Simulation summary

| Crystal | Space group | System | Functional | Remark | Result |
|---|---|---|---|---|---|
| H diffusion along the Σ19 (116)[1-10] symmetric tilt grain boundary in bcc Mo | - | - | DFT-PBEsol | the same calculation in r2SCAN missed its lab check | segregation energy from its most stable site in bulk Mo (negative if bound) -0.98 eV |
| the reaction Al(acac)* → Al* + acac* on Al/Cu-terminated θ-CuAl2(101) | - | acac: acetylacetonate | optB88-vdW//rev-vdW-DF2 | this method puts whole depositions too far uphill | reaction energy (each species adsorbed separately) 0.15 eV |
| intermetallic Al2Lu | Fd-3m | one excess Lu atom, occupying an Al site after displacing its Al atom | RPBE + dilute-defect thermodynamics | not checked against measurements; may not be converged with the cell's size | effective formation energy at low temperature (stoichiometric crystal) 4.54 eV |
| F⁻-assisted aqueous H2O2 oxidation of Si-H in the Si(SiH3)(OH)2-H model cluster of silicon | - | nonconcerted oxidation, 3 additional explicit H₂O, 1 M preformed etchant complex | PBE0-D3(BJ)/SMD//B3LYP-D4 | this method missed its lab check | Gibbs energy of the reactant complex relative to the separated reactants (25 °C) -2.8 kJ/mol; Gibbs energy of the first transition state relative to the separated reactants (Si-O forms and 2 H transfers, 25 °C) 83.2 kJ/mol; Gibbs energy of the intermediate relative to the separated reactants (adduct, 25 °C) 38.9 kJ/mol; Gibbs energy of the second transition state relative to the separated reactants (H-O forms, Si-H breaks, O-O breaks and 2 H transfers, 25 °C) 81.6 kJ/mol; Gibbs energy of the product complex relative to the separated reactants (25 °C) -436.2 kJ/mol |
| NiSi (nickel monosilicide) | Pnma | Rh(Ni), element-rich limits at μ_i = μ_i(pure element) or where a vacancy formation energy reaches zero, other compounds neglected | optB86b-vdW on r2SCAN geometries | not checked against measurements | solution energy (Ni-rich, Rh from bulk Rh) -0.55 eV; solution energy (Si-rich, Rh from bulk Rh) -1.53 eV |
| clean GaAs(110) with adsorbed SiF4 | - | associative (non-dissociative) adsorption at 0.74 nm⁻² | r2SCAN+rVV10 | - | net Bader charge on the adsorbate -0.07 e; vacuum level shift on adsorption -0.04 eV |
| m-zirconium(IV) oxide | - | C(O)-Al(Zr) pair, charge 0, spin 1/2, on the O site with 3 Zr at a mean 2.09 Å, about C1 symmetry, nucleus: Al with 3 O at 1.78 to 1.89 Å and 1 C at 1.95 Å, part of the defect, 1.95 Å from the atom with the most spin | DD-PBE0 on HSE06 geometries | this charge is never the stable one; the isotropic part lacks core polarization | isotropic ²⁷Al hyperfine coupling a -32.6 MHz; axial ²⁷Al hyperfine coupling b (A∥ = a + 2b) 1.86 MHz |
| amorphous InGaZnO4 with 6.9 OH per nm² | - | band of the O-H stretch of OH bonded to In and Zr (mixed with the O-H stretch of OH bonded to Ga; one mode per cell) at the reacting site after the step O-ZrCl3* + H2O → O-ZrCl2(OH)* + HCl (earlier: ZrCl4 binds at O-H and loses Cl as HCl), 1.2 nm² cell | DFT-PBEsol | not checked against measurements; one small patch, and a learned potential made the glass; other bonds also changed, which the equation doesn't show; the product may have lower forms; rough, from few k-points | infrared intensity (per cell, summed over both in-plane directions) 92 km/mol |
| La- and Mo-codoped o-ZrO2 (Pca2₁), La at 6.25% and Mo at 3.12% of the cation sublattice | - | σ = 0, Zr29La2MoO64 SQS (one configuration), homogeneous P reversal through Pbcm, O anions traversing the metal planes | r2SCAN+rVV10 | - | volume per cation site (at the transition state) 33.80 Å³; computed band gap (at the transition state) 2.2 eV |
| Cl-terminated Si0.5Ge0.5(100)-(2×1) surface with one Cl per dimer atom | - | etch step (*Ge)(*Si)(*SiCl)GeCl + Cl(g) → (*Si)(*SiCl)GeCl2 + *Ge• (Cl• breaking the Ge-Ge back bond), at a site where one Ge atom starts bonded to Cl at 2.16, Si at 2.41, Si at 2.47, Ge at 2.44 Å, 1.22 nm² cell | RPBE//r2SCAN+rVV10 | r2SCAN+rVV10 missed its lab check on barriers; a structure isn't fully relaxed; its electronic state is in doubt; one random arrangement of the alloy; other bonds change too; semilocal DFT tends to lower or remove radicals' barriers; the saddle may be that of another motion | activation barrier (from an intermediate) 0.37 eV; reverse barrier (from an intermediate) 1.04 eV; overall barrier (largest rise from any state to a later one) 0.37 eV |
| freestanding anatase (I41/amd) TiO2 (101) slab with 6 cation layers | - | 2×1 lateral cell (39 Å²), no adsorbates, 2 substitutional Lu at Ti sites and 1 V_O, dopants in the subsurface cation layer | r2SCAN+rVV10 | not checked against measurements | mean effective coordination number of Lu 5.45; mean bond length of Lu 2.191 Å; mean Bader charge of Lu 2.15 e; shortest distance from Lu to Lu 3.36 Å; shortest distance from Lu to O vacancy 0.85 Å; mean change in the bond vectors far from the dopants 0.04 Å |
| a-GaZnO (Ga:Zn = 1:2) | - | 11 O atoms (those within 4 Å of the defect) at an O vacancy holding one H (charge +1; as H on metal; the missing O was bonded to 1 Ga and 3 Zn; nearest metals Ga at 1.9 Å, Zn at 2.0 Å, Zn at 2.5 Å, Zn at 2.6 Å and Zn at 3.5 Å) | DFT-r2SCAN | not checked against measurements; a learned potential made the glass; without the cell's charged background, about 0.2 eV higher per unit of positive charge | mean initial-state O 1s binding-energy shift (relative to the same atoms without the defect) 0.02 eV |